The (001) surface of GdRuO4 in P21/c (3.6 Å film) was studied in r2SCAN meta-GGA (remark: not the ground state), where its E_vac − E_VBM equals 4.72 eV.
As1 Be1 Li1(11-20) in P6_3mc (9.6 Å thick) was studied in HISS, where its E_vac − E_VBM equals 4.52 eV.